Simulation summary

K2InBr4Cl (I4mm, no. 107) was studied in DFT-LDA (remark: doubtful: it includes the strain energy of another functional's geometry), where its formation energy equals -1.55 eV per atom. Within vdW-DF-cx, intermetallic Rh7Sn (Fm-3m, no. 225) (remark: doubtful: it includes the strain energy of another functional's geometry) is found to have a formation energy of -0.13 eV per atom. LaNiSnSi (Cmcm) was studied in DFT (r2SCAN), where its formation energy equals -0.77 eV per atom. the sodium calcium arsenide NaCaAs (F-43m, no. 216) was studied in hybrid DFT (HSE06), where its formation energy equals -0.97 eV per atom.